Q: What does PBE0-D3(BJ) give for gaseous ZnMe2(thf) (thf: tetrahydrofuran)?
A: The permanent dipole moment is 3.10 D, the HOMO eigenvalue is -6.68 eV, the calculated HOMO–LUMO gap is 6.35 eV, the zero-point energy (ZPE) is 497.2 kJ mol⁻¹, the S°_298 is 456 J/(mol K) and the harmonic frequency of the mode with the highest IR intensity is 703 cm⁻¹.

Task: estimate the ωB97M-V without VV10//ωB97X-D3(BJ) result for gaseous TiCl3(O2CH) (name: trichloro(formato)titanium).
Answer: total dipole moment 2.66 D

Q: What does scalar-relativistic r2SCAN give for the Ag + Cs system (two neutral atoms in free space) (lowest electronic state located, positive if the negative end points away from Cs)?
A: The μ(R = 1.4 Å) is 5.82 D, the μ(R = 1.5 Å) is 6.12 D, the μ(R = 1.6 Å) is 6.34 D, the μ(R = 1.8 Å) is 6.61 D, the μ(R = 2 Å) is 6.79 D and the μ(R = 2.2 Å) is 7.01 D.

Task: estimate the PBE0-D3(BJ) result for gaseous AlH3(OMe2).
Answer: permanent dipole moment 4.98 D, HOMO eigenvalue -7.41 eV, calculated HOMO–LUMO gap 6.96 eV, zero-point energy (ZPE) 269.2 kJ mol⁻¹, S°_298 340 J/(mol K) and harmonic frequency of the mode with the highest IR intensity 762 cm⁻¹

Task: estimate the scalar-relativistic r2SCAN result for the Ca + Bi system (two neutral atoms in free space) (lowest electronic state located, positive if the negative end points away from Bi).
Answer: μ(R = 0.7 Å) -1.99 D, μ(R = 0.8 Å) -2.08 D, μ(R = 0.9 Å) -2.07 D, μ(R = 1 Å) -4.30 D, μ(R = 1.1 Å) -5.15 D and μ(R = 1.2 Å) -5.63 D

Task: estimate the scalar-relativistic r2SCAN result for an isolated pair of neutral F and Au atoms (lowest electronic state found, positive if the Au end is positive).
Answer: μ(R = 0.25 Å) 1.48 D, μ(R = 0.3 Å) 1.17 D, μ(R = 0.35 Å) 0.60 D, μ(R = 0.4 Å) -0.31 D, μ(R = 0.45 Å) -1.41 D and μ(R = 0.5 Å) -1.22 D

Task: estimate the ωB97M-V without VV10//ωB97X-D3(BJ) result for gaseous Al(AsH3) (name: (arsine)aluminium).
Answer: total dipole moment 1.76 D

Q: What does ωB97M-V without VV10//ωB97X-D3(BJ) give for gaseous SnMe(NH2)2 (name: diamido(methyl)tin)?
A: The total dipole moment is 1.57 D.

Q: What does ωB97M-V without VV10//ωB97X-D3(BJ) give for gaseous V(OH) (name: hydroxovanadium)?
A: The total dipole moment is 1.97 D.

Task: estimate the ωB97X-D3(BJ) result for gaseous RuH(C6H6)(SiH3).
Answer: permanent dipole moment 4.73 D

Q: What does PBE0-D3(BJ) give for gaseous CH3CN?
A: The permanent electric dipole moment is 4.05 D, the energy of the highest occupied molecular orbital (HOMO) is -9.49 eV, the calculated HOMO-LUMO gap is 9.10 eV, the zero-point energy (ZPE) is 119.2 kJ mol⁻¹ and the absolute entropy at 298 K and standard pressure is 242 J/(mol K).

Task: estimate the ωB97M-V without VV10//ωB97X-D3(BJ) result for gaseous InMe2(SH) (name: dimethyl(sulfanyl)indium).
Answer: total dipole moment 2.44 D

Task: estimate the ωB97X-D3(BJ) result for gaseous Hf(SiClF2)Cl3.
Answer: permanent dipole moment 0.46 D

Q: What does PBE0-D3(BJ) give for gaseous Cr(Me-amd)3 (Me-amd: N,N'-dimethylacetamidinato)?
A: The permanent dipole moment is 0.17 D, the HOMO eigenvalue is -4.94 eV, the calculated HOMO–LUMO gap is 4.65 eV, the zero-point energy (ZPE) is 1030.0 kJ mol⁻¹, the S°_298 is 777 J/(mol K) and the harmonic frequency of the mode with the highest IR intensity is 1615 cm⁻¹.

Task: estimate the scalar-relativistic r2SCAN result for an isolated pair of neutral Pd and Pb atoms (lowest electronic state found, positive if the Pb end is positive).
Answer: μ(R = 0.9 Å) 1.95 D, μ(R = 1 Å) -0.14 D, μ(R = 1.1 Å) 0.35 D, μ(R = 1.2 Å) 1.70 D, μ(R = 1.3 Å) 0.50 D and μ(R = 1.4 Å) 0.00 D

Task: estimate the scalar-relativistic r2SCAN result for the Kr + Zr system (two neutral atoms in free space) (lowest electronic state located, positive if the negative end points away from Zr).
Answer: μ(R = 2.2 Å) -2.06 D, μ(R = 2.4 Å) -2.10 D, μ(R = 2.6 Å) -1.99 D, μ(R = 2.8 Å) -1.77 D and μ(R = 3 Å) -1.48 D

Q: What does PBE0-D3(BJ) give for gaseous [Zr(iPr)4]2?
A: The permanent dipole moment is 0.06 D, the HOMO eigenvalue is -6.35 eV, the calculated HOMO–LUMO gap is 5.46 eV, the zero-point energy (ZPE) is 1921.2 kJ mol⁻¹, the S°_298 is 1108 J/(mol K) and the harmonic frequency of the mode with the highest IR intensity is 2998 cm⁻¹.

Q: What does ωB97X-D3(BJ) give for gaseous IrH2(acac) (acac: acetylacetonate)?
A: The permanent dipole moment is 3.48 D.

Q: What does PBE0-D3(BJ) give for gaseous [HfMe4]2?
A: The permanent dipole moment is 2.43 D, the HOMO eigenvalue is -7.12 eV, the calculated HOMO–LUMO gap is 5.91 eV, the zero-point energy (ZPE) is 725.0 kJ mol⁻¹, the S°_298 is 665 J/(mol K) and the harmonic frequency of the mode with the highest IR intensity is 1176 cm⁻¹.

Q: What does ωB97M-V without VV10//ωB97X-D3(BJ) give for gaseous WF6(PMe3) (name: hexafluoro(trimethylphosphine)tungsten)?
A: The total dipole moment is 7.49 D.

Task: estimate the scalar-relativistic r2SCAN result for an isolated pair of neutral La and Bi atoms (lowest electronic state found, positive if the Bi end is positive).
Answer: μ(R = 1.5 Å) -4.90 D, μ(R = 1.6 Å) -1.69 D, μ(R = 1.8 Å) -2.45 D, μ(R = 2 Å) -2.18 D, μ(R = 2.2 Å) -3.05 D and μ(R = 2.4 Å) -5.90 D

Q: What does PBE0-D3(BJ) give for gaseous Mo(O)HF2?
A: The permanent dipole moment is 0.33 D, the HOMO eigenvalue is -7.59 eV, the calculated HOMO–LUMO gap is 4.29 eV, the zero-point energy (ZPE) is 36.8 kJ mol⁻¹, the S°_298 is 321 J/(mol K) and the harmonic frequency of the mode with the highest IR intensity is 683 cm⁻¹.

Task: estimate the ωB97M-V without VV10//ωB97X-D3(BJ) result for gaseous NbBr (name: niobium monobromide).
Answer: total dipole moment 4.23 D

Task: estimate the PBE0-D3(BJ) result for gaseous CoCp(CO)(N2) (remark: a ground state's spin is unsure).
Answer: permanent dipole moment 2.03 D, HOMO eigenvalue -5.75 eV, calculated HOMO–LUMO gap 4.83 eV, zero-point energy (ZPE) 268.3 kJ mol⁻¹, S°_298 397 J/(mol K) and harmonic frequency of the mode with the highest IR intensity 2102 cm⁻¹

Task: estimate the scalar-relativistic r2SCAN result for the Ne + Se system (two neutral atoms in free space) (lowest electronic state located, positive if the negative end points away from Se).
Answer: μ(R = 2.8 Å) -0.22 D and μ(R = 3 Å) -0.13 D

Task: estimate the PBE0-D3(BJ) result for gaseous Zr(hmds)(OMe)3 (hmds: bis(trimethylsilyl)amido).
Answer: permanent dipole moment 1.21 D, HOMO eigenvalue -6.71 eV, calculated HOMO–LUMO gap 6.37 eV, zero-point energy (ZPE) 926.0 kJ mol⁻¹, S°_298 782 J/(mol K) and harmonic frequency of the mode with the highest IR intensity 1211 cm⁻¹

Q: What does PBE0-D3(BJ) give for gaseous AlH(NMe2)2?
A: The permanent dipole moment is 0.84 D, the HOMO eigenvalue is -5.97 eV, the calculated HOMO–LUMO gap is 5.71 eV, the zero-point energy (ZPE) is 450.6 kJ mol⁻¹, the S°_298 is 410 J/(mol K) and the harmonic frequency of the mode with the highest IR intensity is 2973 cm⁻¹.

Q: What does ωB97X-D3(BJ) give for gaseous MoO(SiH3O)(SiH3)F2?
A: The permanent dipole moment is 3.47 D.

Q: What does ωB97X-D3(BJ) give for gaseous triplet RuH(OSi(CH3)(OSiH3)2)(tmm)(CO)2 (tmm: trimethylenemethane) (remark: a species has a lower, rearranged form; a species is a high-lying triplet, not what would really form)?
A: The permanent dipole moment is 3.66 D.

Q: What does ωB97X-D3(BJ) give for gaseous Al(OSiH2OSiH2OSiH2OSiH2CH3)(CH3CH(CH3)O)(CH3)?
A: The permanent dipole moment is 1.91 D.

Q: What does ωB97M-V without VV10//ωB97X-D3(BJ) give for gaseous SiCl2(OtBu) (name: (tert-butoxo)dichlorosilicon)?
A: The total dipole moment is 3.02 D.

Task: estimate the ωB97M-V without VV10//ωB97X-D3(BJ) result for gaseous MoMeF4 (name: tetrafluoro(methyl)molybdenum).
Answer: total dipole moment 1.86 D